Computed values

compound	system	functional	bond length from Sn to the ligand's alcohol O [Å]	shortest bond length from Sn to the ligand's carboxyl O [Å]	longest bond length from Sn to the ligand's carboxyl O [Å]	bond length from Sn to water [Å]
aqueous [Sn(C6H4O7)(H2O)]²⁻	distorted seesaw, singlet, ligand bound by 1 alcohol O and 2 carboxyl O; ligand, in any protonation state: citrate	B3LYP-D4/C-PCM with no outer waters	2.078	2.198	2.322	2.710